At the HISS level, V_O with 2 added F near the a-SiO2/a-InGaZnO4 interface (6.4 Å into the amorphous InGaZnO4 from interface 1) (remark: one site in one model; a nearby site is lower; a lower state of another sort isn't counted; a lower structure may be missing; not checked against measurements) shows a binding energy (positive if bound) relative to 2 free F atoms (Fermi level at the VBM of amorphous InGaZnO4) of 3.33 eV and a binding energy (positive if bound) relative to 2 free F atoms (Fermi level at mid-gap of amorphous InGaZnO4) of 6.88 eV.